Simulation summary

Formula  Symmetry  System  Method  Remark  Result
divanadium nitride  P3̄1m  Al substitutional on N (Al_N), the lowest of the inequivalent sites, rich limits set by the pure elements or spontaneous vacancies, ignoring other compounds  DFT (r2SCAN)  not checked against measurements  dissolution energy of Al from bulk Al (V-rich) 3.95 eV; dissolution energy of Al from bulk Al (N-rich) 7.23 eV
Ba_i in a-SiCN:H ([H] = 39 at.%)  -  charge 0, mean over cells' lowest sites  DFT (r2SCAN)  not checked against measurements; the glass is a bond-switching model  solution energy relative to bulk Ba -1.22 eV; solution energy referenced to the isolated Ba atom -3.23 eV
molybdenum monocarbide  P6̄m2  Cu substitutional on Mo (Cu_Mo), rich limits set by the pure elements or spontaneous vacancies, ignoring other compounds  RPBE on r2SCAN geometries  not checked against measurements  dissolution energy of Cu from bulk Cu (Mo-rich) 3.94 eV; dissolution energy of Cu from bulk Cu (C-rich) 3.57 eV
titanium nitride  Fm3̄m  Co substitutional on N (Co_N), rich limits set by the pure elements or spontaneous vacancies, ignoring other compounds  PBEsol on r2SCAN geometries  not checked against measurements  dissolution energy of Co from bulk Co (Ti-rich) 3.00 eV; dissolution energy of Co from bulk Co (N-rich) 5.54 eV
Cs_i in amorphous Si₃N₄  -  charge +1, Fermi level at mid-gap, mean over cells' lowest sites  HSE06 on r2SCAN geometries  not checked against measurements; a learned potential made the glass; the guest binds to a flaw of the glass in some cells; the glass settled further in some cells  solution energy referenced to the isolated Cs atom 0.48 eV
hydrogenated amorphous silicon nitride (SiN:H) with 20% H (modelled as Si44N62H26)  -  one HF molecule, at one cell's lowest site, centred 2.12 Å from the nearest atom of the undisturbed glass, closest contact H to N 1.61 Å  rev-vdW-DF2 on r2SCAN+rVV10 geometries  not checked against measurements; the glass is a bond-switching model; for the intact gas, which may also react with the glass  solution energy E_sol (gas-phase reference, negative = bound) -0.71 eV
Al_i in amorphous Y₂Si₂O₇  -  charge +3, Fermi level at mid-gap, mean over cells' lowest sites  PBEsol on r2SCAN geometries  not checked against measurements; a learned potential made the glass  solution energy relative to bulk Al -3.04 eV; solution energy referenced to the isolated Al atom -6.84 eV
titanium diboride  P6/mmm  Ag substitutional on Ti (Ag_Ti)  PBEsol on r2SCAN geometries  not checked against measurements; may not be converged with the cell's size  defect formation energy of dissolved Ag, chemical potentials fixed by bulk Ag and bulk Ti 6.82 eV